Task: estimate the r²SCAN+rVV10 result for a regular Ga-O bond near the interface of HfO2 on GaN(0001) (0.0 Å into the GaN from interface 1, the Ga face, (0001), of GaN against HfO2, total charge 0, reaction: among the atoms of Ga-O + H2, a step that breaks O-Hf, O-Hf, Hf-O, Hf-O, Hf-H, Hf-O, O-Hf and H-H and forms O-H, O-Hf, Hf-O, O-Hf, Hf-O, Hf-O, Hf-H and Hf-O) (remark: one path at one site in one model; may include a change elsewhere in the stack; not checked against measurements).
Answer: energy of the final state relative to the initial state -0.10 eV

Task: estimate the r²SCAN+rVV10 result for an N dangling bond (backed by two Si) near the interface of Si3N4 on the polar faces of Al0.25Ga0.75N (2.4 Å into the amorphous Si3N4 from interface 2, the N face, (000-1), of Al0.25Ga0.75N against Si3N4, total charge 0, reaction: N-H + H′2 → N-H′ + HH′) (remark: one path at one site in one model; an end point may not be fully relaxed; the path dips below its end; not checked against measurements).
Answer: energy of the final state relative to the initial state 0.00 eV

Task: estimate the HISS result for a near-interface Ge dangling bond with two Si and one Ge back-bonds at SiO2 on strain-relaxed Si0.25Ge0.75(001) (0.9 Å into the Si0.25Ge0.75 from interface 1, total charge 0, reaction: Ge-H + H2O → Ge-OH + H2) (remark: one path at one site in one model; the reactants have a lower arrangement; the products have a lower arrangement; not checked against measurements).
Answer: energy of the final state relative to the initial state 0.95 eV

Q: What does r²SCAN give for an intact Si-O bond near the SiO2/Si interface on the (001) face (0.7 Å into the amorphous SiO2 from interface 1, total charge 0, reaction: among the atoms of Si-O + HF, a step that breaks F-H and forms Si-F and O-H) (remark: one path at one site in one model; the reactants have a lower arrangement; not checked against measurements)?
A: The energy of the final state relative to the initial state is 0.55 eV.

Task: estimate the LC-ωPBE result for a Si dangling bond (backed by two Si and one O) near the interface of HfO2 on Si(001) (0.6 Å into the Si from interface 2, the lower (001) face of Si against HfO2, total charge 0, reaction: Si• + H2O → Si-OH + H) (remark: one path at one site in one model; the released atom ends up bonded, not free; an end point may not be fully relaxed; the path dips below its start; not checked against measurements).
Answer: energy of the final state relative to the initial state -0.39 eV

Q: What does r²SCAN+rVV10 give for the •Ge≡Ge3 defect near the GeO2/Ge(001) interface (1.5 Å into the Ge from interface 2, total charge 0, reaction: Ge• + HCl → Ge-Cl + H) (remark: one path at one site in one model; the released atom ends up bonded, not free; an end point may not be fully relaxed; the path dips below its start; the reactants have a lower arrangement; not checked against measurements)?
A: The energy of the final state relative to the initial state is 0.01 eV.

Task: estimate the r²SCAN+rVV10 result for an intact Si-O bond near the Si4O5N2/Si interface on the (001) face (1.4 Å into the amorphous Si4O5N2 from interface 1, total charge 0, reaction: among the atoms of Si-O + H2, a step that breaks H-H and forms Si-H and O-H) (remark: one path at one site in one model; the products have a lower arrangement; not checked against measurements).
Answer: energy of the final state relative to the initial state 1.62 eV

Q: What does HSE give for a threefold As with two Ga and one As neighbour, carrying a dangling bond, near the interface of Al2O3 on As-terminated GaAs(001) (1.2 Å into the GaAs from interface 1, the upper As-terminated (001) face of GaAs against Al2O3, total charge 0, reaction: As• + HF → As-F + H) (remark: one path at one site in one model; the dangling bond's spin starts on another atom; the released atom ends up bonded, not free; an end point may not be fully relaxed; the path dips below its start; the path dips below its end; not checked against measurements)?
A: The energy of the final state relative to the initial state is 1.07 eV.

Q: What does HISS give for V_O near the Al2O3/4H-SiC(0001) interface (3.4 Å into the amorphous Al2O3 from interface 1, the Si face, (0001), of 4H-SiC against Al2O3, total charge +1, reaction: H in the O vacancy → the vacancy + H on a nearby anion) (remark: one path at one site in one model; may include a change elsewhere in the stack; the products have a lower arrangement; not checked against measurements)?
A: The energy of the final state relative to the initial state is 1.56 eV.

Task: estimate the LC-ωPBE result for a Si dangling bond (backed by three C) near the interface of SiO2 on the polar faces of 4H-SiC (0.8 Å into the 4H-SiC from interface 1, the Si face, (0001), of 4H-SiC against SiO2, total charge 0, reaction: Si• + H2S → Si-SH + H) (remark: one path at one site in one model; not checked against measurements).
Answer: energy of the final state relative to the initial state 1.56 eV

Task: estimate the HISS result for V_O defect in the interface region of Al2O3 on Al0.25Ga0.75N(0001) (4.8 Å into the amorphous Al2O3 from interface 1, the Ga face, (0001), of Al0.25Ga0.75N against Al2O3, total charge 0, reaction: the O vacancy + H2 → 2 H on its cations) (remark: one path at one site in one model; an end point may not be fully relaxed; the path dips below its start; the products have a lower arrangement; not checked against measurements).
Answer: energy of the final state relative to the initial state -1.49 eV